Simulation summary

HISS gives V_In near the Al2O3/In-terminated InP(001) interface (3.5 Å into the InP from interface 1, the upper cation-terminated (001) face of InP against Al2O3, at a site bonded to 4 P) (remark: one site in one model; a metastable level in HSE06; the same calculation in HSE06 missed its lab check) a defect transition level (-2/-3) above EV of InP of 1.39 eV.

HSE06 gives an In dangling bond (backed by two P and one O) near the interface of HfO2 on In-terminated InP(001) (1.0 Å into the InP from interface 2, the lower cation-terminated (001) face of InP against HfO2) (remark: one site in one model; one charge is only metastable; the carrier is trapped on other atoms nearby; a charge may be bound only by the small cell; this method failed its lab check on Si and SiC) a defect transition level (+1/0) above EV of InP of 1.88 eV, an E_CBM(InP) − ε(+1/0) of -0.56 eV, a (+1/0) charge transition level above the VBM of amorphous HfO2 of 3.42 eV, an E_CBM(a-HfO2) − ε(+1/0) of 2.14 eV, a defect transition level (0/-1) above EV of InP of 1.71 eV and an E_CBM(InP) − ε(0/-1) of -0.39 eV.